{"formula": "Co₂NiPd", "sg": "Pmm2, #25", "xc": "DFT-LDA", "calculated VBM–CBM gap [eV]": 0.00}
{"formula": "Sc2CuS2Te2O14", "sg": "P-1", "xc": "hybrid DFT (HSE06)", "remark": "doubtful: a reported test of magnetic order or of stability may not show what is said of it", "calculated VBM–CBM gap [eV]": 4.15}
{"formula": "vacancy-ordered double perovskite Rb2HfCl6", "sg": "Fm-3m", "case": "(111) surface, 11.7 Å film", "xc": "hybrid DFT (HSE06)", "calculated VBM–CBM gap [eV]": 5.64}
{"formula": "HgSe", "sg": "Pnma", "xc": "HISS", "calculated VBM–CBM gap [eV]": 1.06, "expt.": "HgSe (F-43m): band gap 0.0 eV (zero-gap material)"}
{"formula": "KPF₆", "sg": "R3̄, #148", "case": "(112̄0) surface, d_slab = 3.7 Å", "xc": "DFT (PBEsol)", "calculated VBM–CBM gap [eV]": 7.32}
{"formula": "SrPdAgAs₂", "sg": "P4/nmm, #129", "case": "(100) surface, d_slab = 4.4 Å", "xc": "hybrid DFT (HSE06)", "calculated VBM–CBM gap [eV]": 0.00}
{"formula": "NiSn", "case": "(11-20) film, about 14 Å thick, with Ge for the outermost Sn", "xc": "DFT (PBEsol)", "calculated VBM–CBM gap [eV]": 0.00}
{"formula": "matlockite-type BaFCl", "sg": "P4/nmm", "case": "(100) surface, 6.5 Å film", "xc": "hybrid DFT (HSE06)", "calculated VBM–CBM gap [eV]": 5.67}
{"formula": "LaIrIn₂", "sg": "Cmcm, #63", "case": "(010) surface, d_slab = 10.2 Å", "xc": "hybrid DFT (HSE06)", "calculated VBM–CBM gap [eV]": 0.00}
{"formula": "MnFeCo₃Ni₂Pd", "sg": "P1̄, #2", "xc": "hybrid DFT (HSE06)", "calculated VBM–CBM gap [eV]": 0.00}
{"formula": "Sr₂IrO₄", "sg": "I4/mmm, #139", "xc": "MS-B86bl", "calculated VBM–CBM gap [eV]": 0.00, "expt.": "Sr2IrO4 (I41/acd): band gap 0.24 eV"}
{"formula": "Mg₄Zr₅", "sg": "I4/mmm, #139", "case": "(100) surface, d_slab = 14.1 Å", "xc": "hybrid DFT (HSE06)", "calculated VBM–CBM gap [eV]": 0.00}